Calculated properties

formula; space group; functional; result
TlY(CO3)2; C2/c, monoclinic; DFT-r2SCAN; electron effective mass m* 1.80 m₀
Ba2HfZrN4; P4mm, tetragonal; DFT-r2SCAN; cell volume per atom 18.1 Å³/atom
Li2HfZrRh2Ge2; P-4m2, tetragonal; r2SCAN + SOC; "spin-orbit-induced spin splitting in the valence band 0.00 meV; conduction-electron spin splitting 0.00 meV"
Cs2LiAcCl6; Fm-3m; r2SCAN+rVV10; highest Cl NQR frequency 1.70 MHz